{"formula": "brownmillerite C2A", "xc": "r2SCAN meta-GGA", "shear modulus [GPa]": 86, "Young's modulus [GPa]": 217}
{"formula": "TeSe2", "sg": "No. 5", "xc": "r2SCAN meta-GGA", "computed least direct gap [eV]": 1.17, "computed band gap with spin-orbit coupling [eV]": 1.01}
{"formula": "PtCuBe2", "sg": "P21", "xc": "r2SCAN meta-GGA", "computed band gap [eV]": 0.00}
{"formula": "Ti2AlGeSbTe", "sg": "No. 115", "xc": "r2SCAN meta-GGA", "shear modulus [GPa]": 61, "Young's modulus [GPa]": 149}
{"formula": "Zr13Nb3N16", "sg": "No. 187", "case": "neutral N vacancy defect, N-rich", "xc": "r2SCAN meta-GGA", "formation energy [eV]": 2.06}
{"formula": "RuPt2Sb2As2Te2", "sg": "Pbca", "case": "neutral Sb vacancy", "xc": "r²SCAN+rVV10", "change of the net moment by a vacancy [μB]": 1}
{"formula": "ScNi3Cu2", "sg": "No. 198", "xc": "r2SCAN meta-GGA", "bulk modulus [GPa]": 163}
{"formula": "beta-TeO2", "sg": "Pbca", "xc": "r²SCAN+rVV10", "density [g/cm³]": 5.71, "cohesive energy [eV/atom]": 3.81, "expt.": "density = 5.91 g/cm³ (orthorhombic, 273 K); TeO2 (P41212): cohesive energy = 3.57 eV per atom (heats of formation)"}